DFT results

r²SCAN run on SH-containing Si_3≡Si dangling-bond site near the HfSiO₄/Si(001) interface, 0.6 Å into the Si from interface 2, the lower (001) face of Si against HfSiO4 (remark: one site in one model; the site was built around H, so may be tight; a lower structure may be missing; its depth differs with its charge; not checked against measurements) finished: passivation reaction energy (negative if exothermic) exchanging atoms with orthorhombic S8 and H2 molecules (Fermi level at mid-gap of Si) = -1.61 eV, passivation reaction energy (negative if exothermic) from H2S, releasing 1/2 H2 (Fermi level at mid-gap of Si) = -1.32 eV